[PBE+D4] α-CsCl (Pm-3m), (110) surface, 5.6 Å film (remark: doubtful: it includes the strain energy of another functional's geometry): surface energy γ = 0.20 J/m²
[PET-OMat-S+D3(BJ) (machine-learned potential)] ordered In0.5Sc0.25Al0.25N(0 1 0) (Cm), thickness t = 3.4 Å: surface energy γ = 1.52 J/m²
[PBEsol] ordered Ga0.5In0.5P0.5Sb0.5(11-20) (R3m), thickness t = 4.2 Å: surface energy γ = 0.49 J/m²
[r2SCAN] YGaAl2N4 (C2/m), (010) surface, 7.7 Å film: surface energy γ = 2.31 J/m²